{"compound": "Si dangling bond (backed by three N) with P in place of the Si near the interface of SiO2 on Si3N4 (model 2)", "system": "in the amorphous Si3N4, 2.3 Å away from interface 1", "method": "HSE06", "remark": "one site in one model; a metastable level; the defect moves or rebonds away from this site; its depth differs with its charge; this method missed its lab check", "(-1/-2) charge transition level above the VBM of amorphous Si3N4 [eV]": 2.87}